DFT results

Q: What does DFT (r2SCAN) give for the (001) surface of Ti2TcBe (space group P4/mmm)?
A: The surface energy is 2.25 J/m2.